First-principles data

band alignment (HSE06, as a correction to r2SCAN+U+rVV10) run on NdCrO3 in Pnma, (100) surface, against: GaAs (remark: 4f levels left out) finished: HSE06 CBO vs. GaAs = 1.79 eV, Ev(GaAs) − Ev at the HSE06 level = 1.17 eV, barrier height min(Φe, Φh) from GaAs at the HSE06 level = 1.17 eV
band alignment (HSE06, as a correction to r2SCAN) run on SnZrO3(001) surface in No. 55, against: GaAs finished: HSE06 CBO vs. GaAs = 2.02 eV, Ev(GaAs) − Ev at the HSE06 level = -0.17 eV, barrier height min(Φe, Φh) from GaAs at the HSE06 level = -0.17 eV
band alignment (HSE06, as a correction to r2SCAN+U) run on MgNi4O8 in R-3m, (0001) surface finished: HSE06 CBO vs. GaAs = 0.57 eV, Ev(GaAs) − Ev at the HSE06 level = 0.01 eV, HSE06 barrier min(Φe, Φh) for injection from GaAs at the most stable surface = 0.01 eV
band alignment (HSE06, as a correction to r2SCAN+rVV10) run on Mg2CdS3 in Cc, (010) surface, atoms: as cut, against: GaAs finished: HSE06 CBO vs. GaAs = 1.48 eV, Ev(GaAs) − Ev at the HSE06 level = 0.71 eV, barrier height min(Φe, Φh) from GaAs at the HSE06 level = 0.71 eV
band alignment (HSE06, as a correction to r2SCAN) run on Zr3SiO8(001) surface in No. 121 (remark: about 0.4 eV more on a face of like energy) finished: HSE06 CBO vs. GaAs = 0.90 eV, HSE06 barrier min(Φe, Φh) for injection from GaAs at the most stable surface = 0.90 eV
band alignment (HSE06, as a correction to r2SCAN) run on AgTa3O8 in Ibam, (011) surface (remark: about 1.1 eV more on a face of like energy) finished: HSE06 CBO vs. GaAs = -0.49 eV, HSE06 barrier min(Φe, Φh) for injection from GaAs at the most stable surface = -0.49 eV
band alignment (HSE06, as a correction to r2SCAN+U) run on low-temperature orthorhombic NiLa2O4(001) surface (remark: about 2.0 eV more on a face of like energy) finished: HSE06 CBO vs. GaAs = 1.78 eV